DFT results

Compound & Symmetry & Method & Result \\
\hline
W5O11(PO4)2 & P21/c & r2SCAN+U & nearest-neighbour bond length d(P–O) 1.53 angstrom; nearest-neighbour bond length d(W–O) 1.82 angstrom \\
La$_{2}$Ir$_{4}$ZnP$_{3}$ & P-4m2 & r2SCAN meta-GGA & nearest-neighbour bond length d(Ir–P) 2.33 angstrom; nearest-neighbour bond length d(Ir–Zn) 2.46 angstrom; nearest-neighbour bond length d(La–Ir) 3.14 angstrom \\
CaFe$_{3}$(CO$_{3}$)$_{4}$ & R3 & r2SCAN+U & nearest-neighbour bond length d(C–O) 1.28 angstrom; nearest-neighbour bond length d(Fe–O) 2.06 angstrom; nearest-neighbour bond length d(Ca–O) 2.40 angstrom \\
Tb$_{2}$Hf$_{2}$O$_{5}$S$_{2}$ & I4/mmm & r2SCAN meta-GGA & nearest-neighbour bond length d(Hf–O) 1.94 angstrom; nearest-neighbour bond length d(Tb–O) 2.49 angstrom; nearest-neighbour bond length d(Tb–S) 2.86 angstrom \\
TiRhCu & Pnma & r2SCAN meta-GGA & nearest-neighbour bond length d(Ti–Rh) 2.55 angstrom; shortest Cu–Cu distance 2.58 angstrom \\
C$_{16}$H$_{14}$OS & Pc & r2SCAN+rVV10 & nearest-neighbour bond length d(C–H) 1.08 angstrom; shortest C–C distance 1.36 angstrom; nearest-neighbour bond length d(C–O) 1.36 angstrom; nearest-neighbour bond length d(C–S) 1.73 angstrom \\
La4SiBi2 & I-42d & r2SCAN+rVV10 & nearest-neighbour bond length d(La–Si) 3.03 angstrom; nearest-neighbour bond length d(La–Bi) 3.26 angstrom \\
La$_{3}$Cu$_{7}$Si$_{4}$ & C2/m & r2SCAN meta-GGA & nearest-neighbour bond length d(Cu–Si) 2.42 angstrom; shortest Cu–Cu distance 2.46 angstrom; nearest-neighbour bond length d(La–Cu) 3.01 angstrom \\
Cs3RbK4Br8 & R-3m & r2SCAN+rVV10 & nearest-neighbour bond length d(K–Br) 3.29 angstrom; nearest-neighbour bond length d(Rb–Br) 3.48 angstrom; nearest-neighbour bond length d(Cs–Br) 3.55 angstrom \\
Pd8SbAs2 & C2/m & r2SCAN meta-GGA & nearest-neighbour bond length d(Pd–As) 2.43 angstrom; nearest-neighbour bond length d(Pd–Sb) 2.65 angstrom \\
Sc2Hf2O7 & C2/m & r2SCAN meta-GGA & nearest-neighbour bond length d(Hf–O) 1.90 angstrom; nearest-neighbour bond length d(Sc–O) 2.04 angstrom \\
V$_{2}$Fe$_{3}$Al & Cmmm & r2SCAN meta-GGA & nearest-neighbour bond length d(V–Fe) 2.45 angstrom; nearest-neighbour bond length d(Fe–Al) 2.51 angstrom \\
LaPdPtGa & P-6m2 & r2SCAN meta-GGA & nearest-neighbour bond length d(Pt–Ga) 2.60 angstrom; nearest-neighbour bond length d(Pd–Ga) 2.67 angstrom; nearest-neighbour bond length d(La–Pt) 3.04 angstrom \\
BaSr$_{2}$PbBr$_{8}$ & Pmmm & r2SCAN+rVV10 & nearest-neighbour bond length d(Pb–Br) 3.16 angstrom; nearest-neighbour bond length d(Sr–Br) 3.18 angstrom; nearest-neighbour bond length d(Ba–Br) 3.27 angstrom \\
BaMnH$_{9}$ & P6$_{3}$/mmc & r2SCAN meta-GGA & nearest-neighbour bond length d(Mn–H) 1.50 angstrom; nearest-neighbour bond length d(Ba–H) 2.72 angstrom \\
(H$_{3}$O)AsF$_{6}$ & P-1 & r2SCAN+rVV10 & nearest-neighbour bond length d(H–O) 0.99 angstrom; nearest-neighbour bond length d(H–F) 1.63 angstrom; nearest-neighbour bond length d(As–F) 1.72 angstrom \\
Zr$_{5}$Co$_{6}$Zn & Immm & r2SCAN meta-GGA & nearest-neighbour bond length d(Zr–Co) 2.65 angstrom; nearest-neighbour bond length d(Co–Zn) 2.77 angstrom \\
Mg$_{8}$IrIn$_{2}$ & Immm & r2SCAN meta-GGA & nearest-neighbour bond length d(Mg–Ir) 2.62 angstrom; nearest-neighbour bond length d(Mg–In) 2.96 angstrom; shortest Mg–Mg distance 2.96 angstrom \\
Eu2AsBr & R-3m & r2SCAN+rVV10 & nearest-neighbour bond length d(Eu–As) 2.98 angstrom; nearest-neighbour bond length d(Eu–Br) 3.21 angstrom \\
PuNi$_{3}$ & R-3m & r2SCAN meta-GGA & shortest Ni–Ni distance 2.43 angstrom; nearest-neighbour bond length d(Pu–Ni) 2.83 angstrom \\
Hg3FeO2F6 & R-3m & r2SCAN+U+rVV10 & nearest-neighbour bond length d(Fe–F) 1.93 angstrom; nearest-neighbour bond length d(Hg–O) 2.10 angstrom \\
NH4Gd(C2O4)2·H2O & P2/c & r2SCAN+rVV10 & nearest-neighbour bond length d(H–O) 0.98 angstrom; nearest-neighbour bond length d(N–H) 1.03 angstrom; nearest-neighbour bond length d(C–O) 1.25 angstrom; nearest-neighbour bond length d(Gd–O) 2.34 angstrom \\
Fr$_{2}$AmF$_{6}$ & P-3m1 & r2SCAN meta-GGA & nearest-neighbour bond length d(Am–F) 2.15 angstrom; nearest-neighbour bond length d(Fr–F) 3.15 angstrom \\
USiSe & I4/mmm & r2SCAN meta-GGA & shortest Si–Si distance 2.74 angstrom; nearest-neighbour bond length d(U–Se) 2.92 angstrom \\